Calculated properties

With SevenNet-l3i5 (machine-learned potential), we obtain for Al4AsBi3 (R3m) a formation energy of -0.02 eV per atom. With PBEsol, we obtain for W3SnSe4Te4 (Pmm2) (remark: doubtful: it includes the strain energy of another functional's geometry) a formation energy of -0.13 eV per atom. Calculations on Zr3Rh6Fe2Co (C2/m) with BEEF-vdW (remark: not the ground state; doubtful) yield a formation energy of -0.51 eV per atom. Calculations on AuSb (I4/mmm) with LAK (remark: doubtful: it includes the strain energy of another functional's geometry) yield a formation energy of 0.05 eV per atom. Calculations on ordered Ba0.5Ca0.5Se0.5S0.5 (P1) with r2SCAN yield a formation energy of -2.36 eV per atom. Calculations on Na2TlBiI4Br2 (P1) with r2SCAN yield a formation energy of -1.17 eV per atom. Calculations on PdInSn (Ima2) with r2SCAN yield a formation energy of -0.38 eV per atom. With MACE-MPA-0 (machine-learned potential), we obtain for CaTi2Se5 (C2) (remark: doubtful: it relaxed to a cell whose proportions differ from the given one's by over 8%) a formation energy of -1.15 eV per atom. Calculations on ordered Ti2.5Hf0.5Sb (P-4m2) with PET-OMat-S (machine-learned potential) yield a formation energy of -0.34 eV per atom. With PBEsol, we obtain for ordered In0.25Ga0.5Al0.25P (P3m1) a formation energy of -0.37 eV per atom. Calculations on ordered TiS1.5Te0.5 (P3m1) with r²SCAN+rVV10 yield a formation energy of -1.41 eV per atom. Calculations on ordered Au3Ta0.5Nb0.5S4 (P-4m2) with BLYP yield a formation energy of -0.39 eV per atom. Calculations on SbInTe2 (R-3m) with r2SCAN yield a formation energy of -0.20 eV per atom. Calculations on Cu2CrGaO4 (C2/m) with PBEsol yield a formation energy of -1.41 eV per atom. Calculations on Mg2CdO3 (I4/mmm) with HSE06 (remark: doubtful: it includes the strain energy of another functional's geometry) yield a formation energy of -2.13 eV per atom. With PBEsol, we obtain for BaSrAuO2I (C2/m) a formation energy of -1.97 eV per atom. Calculations on LaYAuZn (F-43m) with PBEsol+SOC yield a formation energy of -0.53 eV per atom. Calculations on NaCsTe (F-43m) with PBEsol yield a formation energy of -0.84 eV per atom. With MS-PBEl, we obtain for Mg2ZrTaN4 (P2/m) (remark: doubtful: it includes the strain energy of another functional's geometry) a formation energy of -1.16 eV per atom. With rev-vdW-DF2, we obtain for MnFeAuC (P2/m) (remark: doubtful: it includes the strain energy of another functional's geometry) a formation energy of 0.01 eV per atom. With r2SCAN, we obtain for Mo2WRu3Ni6 (C2/m) a formation energy of 0.00 eV per atom. With LDA, we obtain for PtCu2Al (P2/m) a formation energy of -0.43 eV per atom. With r2SCAN, we obtain for ordered Sn0.4375Ge0.375Si0.1875 (Pm) a formation energy of 0.10 eV per atom. With PBEsol, we obtain for La2InFeO6 (R-3) (remark: not the ground state) a formation energy of -2.45 eV per atom. With optB86b-vdW, we obtain for V2Ag2C (R-3m) a formation energy of -0.21 eV per atom. With HSE06, we obtain for MgCdZnSe3 (Cm) a formation energy of -1.01 eV per atom. Calculations on Sn3N4 (Pnma) with PBEsol yield a formation energy of 0.23 eV per atom. Calculations on KLaO2 (P63/mmc) with LDA yield a formation energy of -2.91 eV per atom. With PBEsol, we obtain for ZrPt7 (Fm-3m) a formation energy of -0.50 eV per atom. Calculations on RbK2Ag3Sb2 (R-3m) with PET-OMat-S+D3(BJ) (machine-learned potential) yield a formation energy of -0.30 eV per atom. With r²SCAN+D3(BJ), we obtain for Ga2Se2S3 (C2/m) a formation energy of -0.50 eV per atom. Calculations on stannite Ag2CdSnS4 with MACE-MPA-0 (machine-learned potential) yield a formation energy of -0.36 eV per atom. In the lab, Ag2CdSnS4 (phase not stated) shows a formation enthalpy of -383.3 kJ/mol (298 K).